Calculated properties

When extra H atom at an interstitial site near the amorphous SiO<sub>2</sub>/amorphous InGaZnO<sub>4</sub> interface (host a-InGaZnO<sub>4</sub>, depth from interface 2: 1.9 Å, bonded neighbors: 1 O at q = +1, 1 O at q = -1) is calculated with HISS (remark: one site in one model; shallow levels aren't counted), the stable charge across the gap of amorphous InGaZnO4 is 1 e.
We ran HSE06 on V_O + F near the interface of a-Al<sub>2</sub>O<sub>3</sub> on a-InGaZnO<sub>4</sub> (distance from interface 1 into the amorphous InGaZnO<sub>4</sub>: 2.4 Å) (remark: one site in one model; shallow levels aren't counted) and found that its stable charge across the gap of amorphous InGaZnO4 is 1 e.